{"compound": "ordered In0.4Al0.6P0.2As0.8", "space_group": "I-4m2", "system": "pressure: 8 GPa", "method": "r2SCAN+D3(BJ)", "remark": "without LO-TO splitting", "highest phonon wavenumber at q = 0 (without LO–TO splitting) [1/cm]": 456}
{"compound": "eta-AuSn4", "space_group": "Ccce", "system": "+1.6% uniaxial strain along [100]", "method": "DFT-HSE06", "remark": "without LO-TO splitting", "highest phonon wavenumber at q = 0 (without LO–TO splitting) [1/cm]": 140}